Simulation summary

Sc + Se system (two neutral atoms in free space), most stable electronic state found, E = 0 for the dissociated atoms
functional: scalar-relativistic Hartree-Fock
remark: not checked against measurements
pair potential V(r) at r = 2 Å: -0.617 eV

Na + K system (two neutral atoms in free space), most stable electronic state found, E = 0 for the dissociated atoms
functional: scalar-relativistic MP2
remark: not checked against measurements
pair potential V(r) at r = 2.6 Å: 0.062 eV
pair potential V(r) at r = 2.8 Å: -0.182 eV

He + Bi system (two neutral atoms in free space), most stable electronic state found, E = 0 for the dissociated atoms
functional: scalar-relativistic CCSD(T)
remark: not checked against measurements; lacks spin-orbit coupling, which matters here
pair potential V(r) at r = 1.2 Å: 13.16 eV
pair potential V(r) at r = 1.3 Å: 9.045 eV
pair potential V(r) at r = 1.4 Å: 6.392 eV
pair potential V(r) at r = 1.5 Å: 4.674 eV
pair potential V(r) at r = 1.6 Å: 3.558 eV
pair potential V(r) at r = 1.8 Å: 2.352 eV

an isolated pair of neutral N and Ar atoms, lowest electronic state found, relative to the separate atoms
functional: scalar-relativistic ωB97M-V
remark: not checked against measurements
pair potential V(r) at r = 2.4 Å: 0.397 eV
pair potential V(r) at r = 2.6 Å: 0.178 eV
pair potential V(r) at r = 2.8 Å: 0.072 eV
pair potential V(r) at r = 3 Å: 0.024 eV

an isolated pair of neutral Sn and Te atoms, lowest electronic state found, relative to the separate atoms
functional: scalar-relativistic PBE0
remark: not checked against measurements
pair potential V(r) at r = 0.8 Å: 744.3 eV
pair potential V(r) at r = 0.9 Å: 474.8 eV
pair potential V(r) at r = 1 Å: 300.6 eV
pair potential V(r) at r = 1.1 Å: 191.5 eV
pair potential V(r) at r = 1.2 Å: 123.6 eV
pair potential V(r) at r = 1.3 Å: 80.76 eV

Li + Zr system (two neutral atoms in free space), most stable electronic state found, E = 0 for the dissociated atoms
functional: scalar-relativistic ωB97M-V
remark: not checked against measurements
pair potential V(r) at r = 0.8 Å: 70.25 eV
pair potential V(r) at r = 0.9 Å: 45.95 eV
pair potential V(r) at r = 1 Å: 30.02 eV
pair potential V(r) at r = 1.1 Å: 19.54 eV
pair potential V(r) at r = 1.2 Å: 12.74 eV
pair potential V(r) at r = 1.3 Å: 8.391 eV

Na + Ca system (two neutral atoms in free space), most stable electronic state found, E = 0 for the dissociated atoms
functional: scalar-relativistic LDA
remark: not checked against measurements
pair potential V(r) at r = 1.5 Å: 9.958 eV
pair potential V(r) at r = 1.6 Å: 7.164 eV
pair potential V(r) at r = 1.8 Å: 4.017 eV
pair potential V(r) at r = 2 Å: 2.461 eV
pair potential V(r) at r = 2.2 Å: 1.568 eV
pair potential V(r) at r = 2.4 Å: 0.898 eV

Se + Ag system (two neutral atoms in free space), most stable electronic state found, E = 0 for the dissociated atoms
functional: scalar-relativistic CCSD(T)
remark: not checked against measurements
pair potential V(r) at r = 0.45 Å: 3290.3 eV
pair potential V(r) at r = 0.5 Å: 2341.4 eV
pair potential V(r) at r = 0.6 Å: 1282.3 eV
pair potential V(r) at r = 0.7 Å: 763.2 eV
pair potential V(r) at r = 0.8 Å: 471.2 eV
pair potential V(r) at r = 0.9 Å: 291.2 eV

an isolated pair of neutral Al and Nb atoms, lowest electronic state found, relative to the separate atoms
functional: scalar-relativistic ωB97M-V
remark: not checked against measurements
pair potential V(r) at r = 1.8 Å: 2.500 eV
pair potential V(r) at r = 2 Å: 0.365 eV
pair potential V(r) at r = 2.2 Å: -1.123 eV
pair potential V(r) at r = 2.4 Å: -1.701 eV

N + Se system (two neutral atoms in free space), most stable electronic state found, E = 0 for the dissociated atoms
functional: scalar-relativistic MP2
remark: not checked against measurements
pair potential V(r) at r = 0.4 Å: 955.3 eV
pair potential V(r) at r = 0.45 Å: 683.2 eV
pair potential V(r) at r = 0.5 Å: 500.8 eV
pair potential V(r) at r = 0.7 Å: 174.1 eV
pair potential V(r) at r = 0.8 Å: 106.2 eV
pair potential V(r) at r = 0.9 Å: 62.03 eV

Ba + Os system (two neutral atoms in free space), most stable electronic state found, E = 0 for the dissociated atoms
functional: scalar-relativistic CCSD(T)
remark: not checked against measurements
pair potential V(r) at r = 1.1 Å: 207.8 eV

Fe + La system (two neutral atoms in free space), most stable electronic state found, E = 0 for the dissociated atoms
functional: scalar-relativistic Hartree-Fock
remark: not checked against measurements
pair potential V(r) at r = 0.7 Å: 674.7 eV
pair potential V(r) at r = 0.8 Å: 402.4 eV
pair potential V(r) at r = 0.9 Å: 240.3 eV
pair potential V(r) at r = 1 Å: 145.5 eV
pair potential V(r) at r = 1.1 Å: 90.08 eV
pair potential V(r) at r = 1.2 Å: 57.25 eV